Computed values

An O atom (bonded to 2 Ga and 1 Zn; 3.10 Å from the defect) at interstitial H (charge +1; as a hydroxyl; nearest metals Ga at 2.3 Å, Zn at 2.4 Å, Zn at 2.5 Å, Ga at 2.6 Å and Zn at 3.2 Å) in amorphous InGaZnO4 generated with a cooling rate of 3 K/ps was studied in r2SCAN (remark: not checked against measurements; a learned potential made the glass; without the cell's charged background, about 0.2 eV higher per unit of positive charge; with the core hole its sign may differ), where its initial-state O 1s core-level shift (CLS) from the mean O binding energy in the defect-free film equals 0.66 eV and its defect-induced initial-state shift in the O 1s binding energy of the same atom equals 0.17 eV.

Within rev-vdW-DF2, the reaction Al(C2H5)* → Al* + C2H5* on Al-terminated Al3Ta(110) (remark: this method missed its lab check) is found to have a forward barrier Ea,fwd, referenced to the adsorbed reactant of 0.52 eV.